Relaxed structures from a DFT study of atomic N adsorbed on Ir(111) precovered with 3.1 acac per nm²

They can include metastable forms and reference structures, such as a clean host or a free molecule. Learned potentials proposed many of the starting structures, and made any amorphous part.

A slab (C25H35Ir150NO10), relaxed in rev-vdW-DF2 with the first 100 atoms held:
221
Lattice="13.643 0 0 -6.8215 11.8152 0 0 0 30" pbc="T T F"
Ir 1.364 0.788 6
Ir 4.093 0.788 6
Ir 6.821 0.788 6
Ir 9.55 0.788 6
Ir 12.279 0.788 6
Ir 0 3.151 6
Ir 2.729 3.151 6
Ir 5.457 3.151 6
Ir 8.186 3.151 6
Ir 10.914 3.151 6
Ir -1.364 5.514 6
Ir 1.364 5.514 6
Ir 4.093 5.514 6
Ir 6.822 5.514 6
Ir 9.55 5.514 6
Ir -2.729 7.877 6
Ir 0 7.877 6
Ir 2.729 7.877 6
Ir 5.457 7.877 6
Ir 8.186 7.877 6
Ir -4.093 10.24 6
Ir -1.364 10.24 6
Ir 1.364 10.24 6
Ir 4.093 10.24 6
Ir 6.822 10.24 6
Ir 0 0 8.228
Ir 2.729 0 8.228
Ir 5.457 0 8.228
Ir 8.186 0 8.228
Ir 10.914 0 8.228
Ir -1.364 2.363 8.228
Ir 1.364 2.363 8.228
Ir 4.093 2.363 8.228
Ir 6.822 2.363 8.228
Ir 9.55 2.363 8.228
Ir -2.729 4.726 8.228
Ir 0 4.726 8.228
Ir 2.729 4.726 8.228
Ir 5.457 4.726 8.228
Ir 8.186 4.726 8.228
Ir -4.093 7.089 8.228
Ir -1.364 7.089 8.228
Ir 1.364 7.089 8.228
Ir 4.093 7.089 8.228
Ir 6.821 7.089 8.228
Ir -5.457 9.452 8.228
Ir -2.729 9.452 8.228
Ir 0 9.452 8.228
Ir 2.729 9.452 8.228
Ir 5.457 9.452 8.228
Ir 0 1.575 10.456
Ir 2.729 1.575 10.456
Ir 5.457 1.575 10.456
Ir 8.186 1.575 10.456
Ir 10.914 1.575 10.456
Ir -1.364 3.938 10.456
Ir 1.364 3.938 10.456
Ir 4.093 3.938 10.456
Ir 6.822 3.938 10.456
Ir 9.55 3.938 10.456
Ir -2.729 6.301 10.456
Ir 0 6.301 10.456
Ir 2.729 6.301 10.456
Ir 5.457 6.301 10.456
Ir 8.186 6.301 10.456
Ir -4.093 8.665 10.456
Ir -1.364 8.665 10.456
Ir 1.364 8.665 10.456
Ir 4.093 8.665 10.456
Ir 6.821 8.665 10.456
Ir -5.457 11.027 10.456
Ir -2.729 11.027 10.456
Ir 0 11.027 10.456
Ir 2.729 11.027 10.456
Ir 5.457 11.027 10.456
Ir 1.364 0.788 12.684
Ir 4.093 0.788 12.684
Ir 6.821 0.788 12.684
Ir 9.55 0.788 12.684
Ir 12.279 0.788 12.684
Ir 0 3.151 12.684
Ir 2.729 3.151 12.684
Ir 5.457 3.151 12.684
Ir 8.186 3.151 12.684
Ir 10.914 3.151 12.684
Ir -1.364 5.514 12.684
Ir 1.364 5.514 12.684
Ir 4.093 5.514 12.684
Ir 6.822 5.514 12.684
Ir 9.55 5.514 12.684
Ir -2.729 7.877 12.684
Ir 0 7.877 12.684
Ir 2.729 7.877 12.684
Ir 5.457 7.877 12.684
Ir 8.186 7.877 12.684
Ir -4.093 10.24 12.684
Ir -1.364 10.24 12.684
Ir 1.364 10.24 12.684
Ir 4.093 10.24 12.684
Ir 6.822 10.24 12.684
Ir 0.006 0.016 14.905
Ir 8.166 0.001 14.925
Ir 10.913 0.034 14.911
Ir -1.369 2.372 14.944
Ir 1.366 2.352 14.903
Ir 4.082 2.356 14.9
Ir 6.816 2.378 14.918
Ir 9.529 2.352 14.931
Ir -0.018 4.717 14.883
Ir 2.729 4.747 14.897
Ir 5.468 4.738 14.897
Ir 8.175 4.732 14.919
Ir 10.902 4.712 14.892
Ir -4.092 7.085 14.907
Ir -1.391 7.082 14.894
Ir 1.362 7.102 14.902
Ir 4.085 7.101 14.925
Ir 6.823 7.083 14.902
Ir 2.724 9.45 14.904
Ir -5.447 9.474 14.912
Ir -2.723 9.464 14.863
Ir -0.011 9.463 14.921
Ir 5.445 9.45 14.89
Ir -1.368 11.811 14.907
Ir -4.079 11.808 14.952
Ir 4.074 3.941 17.036
Ir 1.389 3.965 17.041
Ir -0.001 6.29 17.035
Ir 5.444 11.009 17.047
Ir 0.011 1.56 17.148
Ir 2.757 1.574 17.108
Ir 5.449 1.599 17.103
Ir 8.161 1.55 17.126
Ir 10.912 1.568 17.144
Ir 9.537 3.922 17.089
Ir -1.285 3.951 17.099
Ir 6.819 3.959 17.107
Ir 2.736 6.276 17.131
Ir 5.453 6.304 17.13
Ir 8.204 6.312 17.098
Ir -4.137 8.615 17.11
Ir -1.321 8.576 17.124
Ir 1.362 8.651 17.148
Ir 4.129 8.681 17.105
Ir 6.833 8.698 17.055
Ir -5.464 11.023 17.134
Ir 0.042 10.992 17.11
Ir 2.753 11.044 17.052
Ir -2.72 6.199 17.201
Ir -2.682 11.07 17.306
N -2.733 9.281 18.241
C 9.886 4.145 19.134
O -1.401 4.477 19.086
C -2.597 5.187 19.137
O -0.409 10.873 19.116
C 5.497 1.263 19.156
O 8.043 6.522 19.24
C 0.176 1.454 19.29
O 7.899 1.602 19.251
O 2.555 1.858 19.261
O 10.774 1.878 19.264
O 6.516 4.062 19.29
C 5.647 6.309 19.288
O 2.48 6.354 19.296
C 1.527 8.566 19.297
O 3.915 8.94 19.274
O -5.711 11.045 19.284
C -1.58 11.56 19.258
C 2.744 9.383 19.529
C 1.386 2.263 19.564
H 8.999 4.558 19.639
C 6.916 7.001 19.579
H 4.675 1.79 19.655
C 5.666 4.904 19.708
H 4.799 6.852 19.715
H 0.648 9.057 19.733
C 0.37 0.09 19.817
C 6.786 1.569 19.825
H -0.696 1.927 19.752
C 10.328 2.906 19.825
C 1.715 7.205 19.818
H -1.824 6.976 20.067
H 3.384 11.371 20.069
H 2.027 4.206 20.191
C -2.604 6.223 20.249
H 1.615 11.078 20.222
H 0.257 3.921 20.331
H -3.574 6.733 20.291
C 2.613 10.639 20.346
C 1.253 3.471 20.439
H 5.979 8.75 20.399
H 7.785 8.792 20.365
H -2.555 10.031 20.434
C 6.9 8.164 20.524
C -2.388 11.115 20.466
H -3.358 11.63 20.486
H 4.329 3.49 20.643
C 4.747 4.489 20.825
H 0.12 6.247 20.835
H 3.934 5.213 20.949
H 5.496 11.226 20.891
C 1.022 6.825 21.097
C 6.524 11.561 21.118
H -2.408 5.736 21.225
C 6.819 1.689 21.326
C 10.354 2.892 21.33
H 2.747 10.361 21.411
H -1.832 11.362 21.39
H 1.39 3.149 21.492
H 7.513 2.485 21.628
H 11.332 3.297 21.646
H 6.917 7.768 21.559
H 7.051 10.744 21.624
H 7.196 0.737 21.737
H 5.824 1.876 21.745
H 10.261 1.867 21.714
H 1.666 6.174 21.705
H 0.711 7.706 21.672
H 13.27 0.625 21.773
H 9.577 3.54 21.755
H 5.334 4.453 21.761

A slab (C25H35Ir150NO10), relaxed in rev-vdW-DF2 with the first 100 atoms held:
221
Lattice="13.643 0 0 -6.8215 11.8152 0 0 0 30" pbc="T T F"
Ir 1.364 0.788 6
Ir 4.093 0.788 6
Ir 6.821 0.788 6
Ir 9.55 0.788 6
Ir 12.279 0.788 6
Ir 0 3.151 6
Ir 2.729 3.151 6
Ir 5.457 3.151 6
Ir 8.186 3.151 6
Ir 10.914 3.151 6
Ir -1.364 5.514 6
Ir 1.364 5.514 6
Ir 4.093 5.514 6
Ir 6.822 5.514 6
Ir 9.55 5.514 6
Ir -2.729 7.877 6
Ir 0 7.877 6
Ir 2.729 7.877 6
Ir 5.457 7.877 6
Ir 8.186 7.877 6
Ir -4.093 10.24 6
Ir -1.364 10.24 6
Ir 1.364 10.24 6
Ir 4.093 10.24 6
Ir 6.822 10.24 6
Ir 0 0 8.228
Ir 2.729 0 8.228
Ir 5.457 0 8.228
Ir 8.186 0 8.228
Ir 10.914 0 8.228
Ir -1.364 2.363 8.228
Ir 1.364 2.363 8.228
Ir 4.093 2.363 8.228
Ir 6.822 2.363 8.228
Ir 9.55 2.363 8.228
Ir -2.729 4.726 8.228
Ir 0 4.726 8.228
Ir 2.729 4.726 8.228
Ir 5.457 4.726 8.228
Ir 8.186 4.726 8.228
Ir -4.093 7.089 8.228
Ir -1.364 7.089 8.228
Ir 1.364 7.089 8.228
Ir 4.093 7.089 8.228
Ir 6.821 7.089 8.228
Ir -5.457 9.452 8.228
Ir -2.729 9.452 8.228
Ir 0 9.452 8.228
Ir 2.729 9.452 8.228
Ir 5.457 9.452 8.228
Ir 0 1.575 10.456
Ir 2.729 1.575 10.456
Ir 5.457 1.575 10.456
Ir 8.186 1.575 10.456
Ir 10.914 1.575 10.456
Ir -1.364 3.938 10.456
Ir 1.364 3.938 10.456
Ir 4.093 3.938 10.456
Ir 6.822 3.938 10.456
Ir 9.55 3.938 10.456
Ir -2.729 6.301 10.456
Ir 0 6.301 10.456
Ir 2.729 6.301 10.456
Ir 5.457 6.301 10.456
Ir 8.186 6.301 10.456
Ir -4.093 8.665 10.456
Ir -1.364 8.665 10.456
Ir 1.364 8.665 10.456
Ir 4.093 8.665 10.456
Ir 6.821 8.665 10.456
Ir -5.457 11.027 10.456
Ir -2.729 11.027 10.456
Ir 0 11.027 10.456
Ir 2.729 11.027 10.456
Ir 5.457 11.027 10.456
Ir 1.364 0.788 12.684
Ir 4.093 0.788 12.684
Ir 6.821 0.788 12.684
Ir 9.55 0.788 12.684
Ir 12.279 0.788 12.684
Ir 0 3.151 12.684
Ir 2.729 3.151 12.684
Ir 5.457 3.151 12.684
Ir 8.186 3.151 12.684
Ir 10.914 3.151 12.684
Ir -1.364 5.514 12.684
Ir 1.364 5.514 12.684
Ir 4.093 5.514 12.684
Ir 6.822 5.514 12.684
Ir 9.55 5.514 12.684
Ir -2.729 7.877 12.684
Ir 0 7.877 12.684
Ir 2.729 7.877 12.684
Ir 5.457 7.877 12.684
Ir 8.186 7.877 12.684
Ir -4.093 10.24 12.684
Ir -1.364 10.24 12.684
Ir 1.364 10.24 12.684
Ir 4.093 10.24 12.684
Ir 6.822 10.24 12.684
Ir 13.623 0.009 14.936
Ir -1.367 2.387 14.938
Ir 1.343 2.354 14.939
Ir 6.818 2.353 14.905
Ir 9.535 2.353 14.931
Ir -0.014 4.746 14.934
Ir 2.724 4.72 14.896
Ir 5.442 4.716 14.889
Ir 8.184 4.721 14.885
Ir 10.892 4.707 14.928
Ir -4.09 7.113 14.885
Ir -1.367 7.087 14.9
Ir 1.355 7.081 14.886
Ir 4.083 7.077 14.887
Ir 6.824 7.11 14.877
Ir -0.016 9.442 14.897
Ir -5.453 9.469 14.898
Ir -2.732 9.461 14.945
Ir 2.719 9.459 14.903
Ir 5.462 9.467 14.894
Ir -1.395 11.812 14.938
Ir 1.353 11.806 14.906
Ir 4.084 11.811 14.914
Ir 2.731 0.037 14.951
Ir 4.098 2.365 14.956
Ir 5.51 6.329 17.041
Ir 8.184 6.299 17.017
Ir 8.207 1.534 17.078
Ir -0.014 1.577 17.133
Ir 10.92 1.573 17.097
Ir 1.36 3.946 17.086
Ir 9.521 3.927 17.129
Ir -1.372 3.979 17.128
Ir 4.16 3.975 17.083
Ir 6.822 3.966 17.085
Ir -2.76 6.285 17.085
Ir 0.08 6.347 17.074
Ir -4.081 8.613 17.081
Ir 4.169 8.594 17.055
Ir -5.456 11.037 17.09
Ir 5.456 10.953 17.085
Ir 2.74 1.621 17.15
Ir 5.54 1.567 17.218
Ir 2.757 6.28 17.178
Ir -1.379 8.584 17.202
Ir 1.476 8.639 17.168
Ir 6.871 8.668 17.21
Ir -2.705 11.024 17.157
Ir -0.024 10.987 17.164
Ir 2.817 11.045 17.344
N 1.283 10.178 18.338
O 4.058 4.528 19.048
O 7.821 1.425 19.063
C 6.792 3.572 19.137
C 1.711 4.239 19.122
C 2.884 5.264 19.122
C -2.392 6.516 19.124
O -0.033 6.822 19.052
C -1.216 7.54 19.139
O -4.58 8.433 19.058
C 7.843 9.084 19.136
C -5.513 10.614 19.134
O 5.082 10.846 19.09
C 10.924 1.209 19.158
C 6.591 2.032 19.161
C 3.867 11.483 19.232
O -0.321 1.598 19.255
O 2.572 1.957 19.273
O 9.182 4.016 19.272
O -1.518 4.251 19.257
O -3.108 10.997 19.265
H 5.933 4.063 19.617
H 0.836 4.678 19.626
H -3.272 6.95 19.623
H -6.338 11.145 19.631
H 10.09 1.726 19.657
C 12.21 1.512 19.83
C 2.137 2.995 19.825
C 8.043 3.985 19.805
C -1.965 5.28 19.819
C -4.224 10.895 19.823
H 3.79 6.949 20.108
H 6.815 7.468 20.117
H -0.366 9.26 20.127
H 5.65 0.4 20.206
C 2.923 6.285 20.245
H 2.002 6.884 20.25
C 5.782 1.484 20.32
C -1.18 8.536 20.282
C 6.982 8.545 20.266
H 6.014 9.062 20.289
H 4.794 1.961 20.366
H -2.133 9.072 20.355
H 2.944 9.89 20.354
C 3.103 10.974 20.441
H 2.129 11.474 20.518
C 7.952 4.41 21.243
H 3.029 5.775 21.223
H -0.991 8.006 21.236
H 7.496 8.69 21.237
C 12.238 1.578 21.332
H 6.322 1.673 21.27
C 2.142 3.003 21.328
C -1.943 5.283 21.323
H 7.408 5.37 21.284
C -4.221 10.976 21.325
H 3.689 11.165 21.359
H -0.956 5.67 21.635
H 12.412 0.553 21.705
H 11.277 1.918 21.739
H 2.111 1.984 21.732
H -0.584 2.214 21.682
H 3.086 3.477 21.652
H 1.319 3.61 21.727
H -2.058 4.268 21.723
H 8.945 4.539 21.688
H -2.707 5.953 21.735
H -4.213 9.944 21.717
H -5.136 11.459 21.695
H -3.324 11.495 21.688
H 7.36 3.685 21.821

A slab (C25H35Ir150NO10), relaxed in rev-vdW-DF2 with the first 100 atoms held:
221
Lattice="13.643 0 0 -6.8215 11.8152 0 0 0 30" pbc="T T F"
Ir 1.364 0.788 6
Ir 4.093 0.788 6
Ir 6.821 0.788 6
Ir 9.55 0.788 6
Ir 12.279 0.788 6
Ir 0 3.151 6
Ir 2.729 3.151 6
Ir 5.457 3.151 6
Ir 8.186 3.151 6
Ir 10.914 3.151 6
Ir -1.364 5.514 6
Ir 1.364 5.514 6
Ir 4.093 5.514 6
Ir 6.822 5.514 6
Ir 9.55 5.514 6
Ir -2.729 7.877 6
Ir 0 7.877 6
Ir 2.729 7.877 6
Ir 5.457 7.877 6
Ir 8.186 7.877 6
Ir -4.093 10.24 6
Ir -1.364 10.24 6
Ir 1.364 10.24 6
Ir 4.093 10.24 6
Ir 6.822 10.24 6
Ir 0 0 8.228
Ir 2.729 0 8.228
Ir 5.457 0 8.228
Ir 8.186 0 8.228
Ir 10.914 0 8.228
Ir -1.364 2.363 8.228
Ir 1.364 2.363 8.228
Ir 4.093 2.363 8.228
Ir 6.822 2.363 8.228
Ir 9.55 2.363 8.228
Ir -2.729 4.726 8.228
Ir 0 4.726 8.228
Ir 2.729 4.726 8.228
Ir 5.457 4.726 8.228
Ir 8.186 4.726 8.228
Ir -4.093 7.089 8.228
Ir -1.364 7.089 8.228
Ir 1.364 7.089 8.228
Ir 4.093 7.089 8.228
Ir 6.821 7.089 8.228
Ir -5.457 9.452 8.228
Ir -2.729 9.452 8.228
Ir 0 9.452 8.228
Ir 2.729 9.452 8.228
Ir 5.457 9.452 8.228
Ir 0 1.575 10.456
Ir 2.729 1.575 10.456
Ir 5.457 1.575 10.456
Ir 8.186 1.575 10.456
Ir 10.914 1.575 10.456
Ir -1.364 3.938 10.456
Ir 1.364 3.938 10.456
Ir 4.093 3.938 10.456
Ir 6.822 3.938 10.456
Ir 9.55 3.938 10.456
Ir -2.729 6.301 10.456
Ir 0 6.301 10.456
Ir 2.729 6.301 10.456
Ir 5.457 6.301 10.456
Ir 8.186 6.301 10.456
Ir -4.093 8.665 10.456
Ir -1.364 8.665 10.456
Ir 1.364 8.665 10.456
Ir 4.093 8.665 10.456
Ir 6.821 8.665 10.456
Ir -5.457 11.027 10.456
Ir -2.729 11.027 10.456
Ir 0 11.027 10.456
Ir 2.729 11.027 10.456
Ir 5.457 11.027 10.456
Ir 1.364 0.788 12.684
Ir 4.093 0.788 12.684
Ir 6.821 0.788 12.684
Ir 9.55 0.788 12.684
Ir 12.279 0.788 12.684
Ir 0 3.151 12.684
Ir 2.729 3.151 12.684
Ir 5.457 3.151 12.684
Ir 8.186 3.151 12.684
Ir 10.914 3.151 12.684
Ir -1.364 5.514 12.684
Ir 1.364 5.514 12.684
Ir 4.093 5.514 12.684
Ir 6.822 5.514 12.684
Ir 9.55 5.514 12.684
Ir -2.729 7.877 12.684
Ir 0 7.877 12.684
Ir 2.729 7.877 12.684
Ir 5.457 7.877 12.684
Ir 8.186 7.877 12.684
Ir -4.093 10.24 12.684
Ir -1.364 10.24 12.684
Ir 1.364 10.24 12.684
Ir 4.093 10.24 12.684
Ir 6.822 10.24 12.684
Ir -2.721 9.458 14.846
Ir -0.002 0.019 14.908
Ir 2.731 0.005 14.931
Ir 8.185 0.002 14.941
Ir 10.896 0.021 14.931
Ir 9.536 2.347 14.934
Ir 1.366 2.361 14.902
Ir 4.092 2.363 14.908
Ir 6.816 2.373 14.933
Ir 12.272 2.367 14.946
Ir -0.016 4.717 14.882
Ir 5.468 4.738 14.898
Ir 8.178 4.729 14.922
Ir 10.904 4.711 14.891
Ir 2.732 4.761 14.911
Ir -4.09 7.085 14.905
Ir -1.392 7.086 14.897
Ir 1.359 7.096 14.891
Ir 4.087 7.109 14.933
Ir 6.825 7.083 14.901
Ir -5.448 9.474 14.909
Ir -0.011 9.47 14.91
Ir 2.722 9.458 14.902
Ir 5.442 9.455 14.887
Ir -1.361 11.813 14.91
Ir 4.078 3.947 17.044
Ir 1.391 3.969 17.049
Ir -0.001 6.294 17.032
Ir 6.848 8.694 17.05
Ir 5.462 11.024 17.041
Ir 8.184 1.549 17.131
Ir 2.763 1.582 17.106
Ir 5.453 1.577 17.149
Ir 9.544 3.927 17.093
Ir -1.287 3.953 17.09
Ir 6.821 3.954 17.111
Ir 2.729 6.294 17.148
Ir 5.458 6.298 17.123
Ir 8.213 6.313 17.096
Ir -4.134 8.619 17.11
Ir -1.319 8.595 17.129
Ir 1.337 8.648 17.092
Ir 4.167 8.687 17.088
Ir -5.473 11.03 17.131
Ir -2.732 11.05 17.139
Ir 0.031 11.016 17.109
Ir 0.021 1.571 17.153
Ir 10.914 1.566 17.151
Ir -2.715 6.209 17.197
Ir 2.752 10.956 17.233
N -2.73 9.387 18.212
C 9.909 4.167 19.137
O -1.383 4.477 19.067
C -2.569 5.205 19.132
C 1.674 8.864 19.145
O 4.054 9.126 19.084
C 5.591 1.354 19.247
O 8.078 6.553 19.236
C 2.878 9.847 19.159
O -0.394 10.922 19.217
C 0.221 1.504 19.29
O 7.987 1.706 19.261
O 2.595 1.907 19.261
O 10.823 1.91 19.26
O 6.521 4.125 19.291
C 5.68 6.384 19.277
O 2.513 6.585 19.278
O -5.664 11.093 19.28
C 1.423 2.341 19.533
C -1.355 11.705 19.546
H 9.026 4.579 19.648
C 6.957 7.066 19.553
H 0.814 9.341 19.633
H 4.761 1.879 19.733
C 5.671 4.979 19.692
H 4.839 6.947 19.694
C 0.458 0.154 19.84
H -0.654 1.968 19.76
C 10.377 2.935 19.826
C 1.952 7.578 19.81
C 6.892 1.747 19.86
H 2.056 4.31 20.102
H -1.692 6.924 20.08
H 3.662 11.585 20.176
H 0.293 4.024 20.272
C -2.531 6.232 20.25
H -3.466 6.806 20.283
H 7.855 8.842 20.343
H 6.047 8.852 20.319
C 2.886 10.822 20.322
C 1.29 3.576 20.376
H 1.915 11.328 20.402
C 6.947 8.242 20.483
H -2.469 10.157 20.531
H -3.291 11.758 20.475
H 4.336 3.565 20.643
C -2.328 11.243 20.593
C 4.716 4.585 20.784
H 3.878 5.288 20.831
H 5.654 11.371 21.065
H -2.378 5.729 21.226
C 1.519 7.424 21.241
C 6.712 11.659 21.196
C 6.952 1.979 21.349
C 10.449 2.927 21.33
H 0.417 7.468 21.275
H 3.089 10.274 21.265
H 1.446 3.281 21.435
H 6.919 7.861 21.524
H 7.545 2.878 21.563
H 11.458 3.279 21.611
H -1.917 11.502 21.589
H 10.317 1.908 21.72
H 5.258 4.626 21.747
H 1.852 6.468 21.665
H 7.245 10.822 21.662
H -0.089 0.73 21.847
H 7.46 1.119 21.816
H 5.953 2.082 21.789
H 9.722 3.614 21.779
H 1.891 8.265 21.847

A slab (C25H35Ir150O10), relaxed in rev-vdW-DF2 with the first 100 atoms held:
220
Lattice="13.643 0 0 -6.8215 11.8152 0 0 0 30" pbc="T T F"
Ir 1.364 0.788 6
Ir 4.093 0.788 6
Ir 6.821 0.788 6
Ir 9.55 0.788 6
Ir 12.279 0.788 6
Ir 0 3.151 6
Ir 2.729 3.151 6
Ir 5.457 3.151 6
Ir 8.186 3.151 6
Ir 10.914 3.151 6
Ir -1.364 5.514 6
Ir 1.364 5.514 6
Ir 4.093 5.514 6
Ir 6.822 5.514 6
Ir 9.55 5.514 6
Ir -2.729 7.877 6
Ir 0 7.877 6
Ir 2.729 7.877 6
Ir 5.457 7.877 6
Ir 8.186 7.877 6
Ir -4.093 10.24 6
Ir -1.364 10.24 6
Ir 1.364 10.24 6
Ir 4.093 10.24 6
Ir 6.822 10.24 6
Ir 0 0 8.228
Ir 2.729 0 8.228
Ir 5.457 0 8.228
Ir 8.186 0 8.228
Ir 10.914 0 8.228
Ir -1.364 2.363 8.228
Ir 1.364 2.363 8.228
Ir 4.093 2.363 8.228
Ir 6.822 2.363 8.228
Ir 9.55 2.363 8.228
Ir -2.729 4.726 8.228
Ir 0 4.726 8.228
Ir 2.729 4.726 8.228
Ir 5.457 4.726 8.228
Ir 8.186 4.726 8.228
Ir -4.093 7.089 8.228
Ir -1.364 7.089 8.228
Ir 1.364 7.089 8.228
Ir 4.093 7.089 8.228
Ir 6.821 7.089 8.228
Ir -5.457 9.452 8.228
Ir -2.729 9.452 8.228
Ir 0 9.452 8.228
Ir 2.729 9.452 8.228
Ir 5.457 9.452 8.228
Ir 0 1.575 10.456
Ir 2.729 1.575 10.456
Ir 5.457 1.575 10.456
Ir 8.186 1.575 10.456
Ir 10.914 1.575 10.456
Ir -1.364 3.938 10.456
Ir 1.364 3.938 10.456
Ir 4.093 3.938 10.456
Ir 6.822 3.938 10.456
Ir 9.55 3.938 10.456
Ir -2.729 6.301 10.456
Ir 0 6.301 10.456
Ir 2.729 6.301 10.456
Ir 5.457 6.301 10.456
Ir 8.186 6.301 10.456
Ir -4.093 8.665 10.456
Ir -1.364 8.665 10.456
Ir 1.364 8.665 10.456
Ir 4.093 8.665 10.456
Ir 6.821 8.665 10.456
Ir -5.457 11.027 10.456
Ir -2.729 11.027 10.456
Ir 0 11.027 10.456
Ir 2.729 11.027 10.456
Ir 5.457 11.027 10.456
Ir 1.364 0.788 12.684
Ir 4.093 0.788 12.684
Ir 6.821 0.788 12.684
Ir 9.55 0.788 12.684
Ir 12.279 0.788 12.684
Ir 0 3.151 12.684
Ir 2.729 3.151 12.684
Ir 5.457 3.151 12.684
Ir 8.186 3.151 12.684
Ir 10.914 3.151 12.684
Ir -1.364 5.514 12.684
Ir 1.364 5.514 12.684
Ir 4.093 5.514 12.684
Ir 6.822 5.514 12.684
Ir 9.55 5.514 12.684
Ir -2.729 7.877 12.684
Ir 0 7.877 12.684
Ir 2.729 7.877 12.684
Ir 5.457 7.877 12.684
Ir 8.186 7.877 12.684
Ir -4.093 10.24 12.684
Ir -1.364 10.24 12.684
Ir 1.364 10.24 12.684
Ir 4.093 10.24 12.684
Ir 6.822 10.24 12.684
Ir 10.912 0.005 14.897
Ir 13.623 0.006 14.938
Ir -1.369 2.39 14.938
Ir 1.336 2.351 14.946
Ir 6.813 2.357 14.904
Ir 9.524 2.357 14.931
Ir -0.017 4.744 14.933
Ir 2.721 4.721 14.899
Ir 5.439 4.717 14.893
Ir 8.183 4.724 14.89
Ir 10.889 4.709 14.933
Ir -4.091 7.112 14.891
Ir -1.371 7.087 14.899
Ir 1.362 7.08 14.894
Ir 4.084 7.078 14.889
Ir 6.824 7.109 14.88
Ir -0.014 9.44 14.903
Ir -5.453 9.468 14.899
Ir 2.732 9.463 14.894
Ir 5.463 9.462 14.893
Ir 1.359 11.813 14.901
Ir 2.733 0.035 14.955
Ir 4.091 2.365 14.953
Ir -2.731 9.457 14.951
Ir -1.388 11.812 14.958
Ir 5.499 6.336 17.044
Ir 8.179 6.301 17.023
Ir 8.189 1.49 17.081
Ir -0.04 1.564 17.14
Ir 10.902 1.575 17.086
Ir 1.351 3.946 17.088
Ir 9.512 3.929 17.131
Ir -1.378 3.97 17.129
Ir 4.154 3.971 17.086
Ir 6.821 3.968 17.085
Ir -2.753 6.295 17.089
Ir 0.076 6.341 17.08
Ir -4.08 8.613 17.088
Ir 4.108 8.612 17.054
Ir 1.422 8.671 17.06
Ir 5.454 10.943 17.084
Ir -5.462 11.039 17.093
Ir 0.024 10.962 17.074
Ir 2.74 1.615 17.154
Ir 5.515 1.586 17.226
Ir 2.759 6.271 17.198
Ir -1.336 8.618 17.22
Ir 6.867 8.663 17.203
Ir -2.717 11.023 17.174
Ir 2.766 11.012 17.205
C 10.839 1.139 19.127
O 7.759 1.379 19.06
C 6.788 3.56 19.134
C 1.693 4.229 19.128
O 4.046 4.492 19.057
C 2.88 5.238 19.13
C -2.379 6.526 19.129
O -0.022 6.818 19.056
C -1.2 7.546 19.142
O -4.593 8.427 19.061
C 7.828 9.075 19.134
C -5.532 10.606 19.135
O 4.966 10.775 19.057
C 3.739 11.419 19.133
C 6.543 2.024 19.154
O -0.402 1.542 19.268
O 2.534 1.942 19.276
O 9.181 3.982 19.269
O -1.524 4.249 19.253
O -3.127 10.988 19.276
H 10.011 1.664 19.628
H 5.94 4.068 19.616
H 0.825 4.685 19.626
H -3.258 6.96 19.632
H -6.359 11.134 19.634
C 12.124 1.413 19.824
C 2.086 2.975 19.827
C 8.044 3.943 19.808
C -1.958 5.281 19.818
C -4.245 10.885 19.83
H 3.798 6.913 20.122
H 6.802 7.457 20.115
H -0.331 9.247 20.143
H 2.738 9.792 20.125
H 5.547 0.426 20.203
C 5.727 1.503 20.322
C 2.925 6.256 20.256
H 2.009 6.862 20.261
C -1.159 8.538 20.29
C 6.963 8.536 20.261
H 5.99 9.046 20.275
H -2.1 9.097 20.35
C 2.878 10.874 20.259
H 1.9 11.374 20.269
H 4.762 2.022 20.382
H 3.025 5.742 21.232
H -0.993 8.006 21.247
H 7.469 8.687 21.235
H 3.377 11.039 21.235
C 12.119 1.434 21.327
H 6.286 1.662 21.265
C 2.031 2.965 21.329
C 7.966 4.339 21.255
C -1.942 5.272 21.322
H 7.497 5.337 21.309
C -4.245 10.956 21.332
H -0.983 5.716 21.643
H 12.154 0.385 21.671
H 2.035 1.942 21.722
H 11.191 1.873 21.716
H -0.646 1.96 21.721
H 1.159 3.524 21.695
H 2.932 3.486 21.699
H -1.997 4.248 21.711
H 8.961 4.386 21.712
H -2.747 5.891 21.736
H -4.218 9.921 21.717
H -5.169 11.419 21.706
H -3.359 11.489 21.7
H 7.315 3.649 21.812
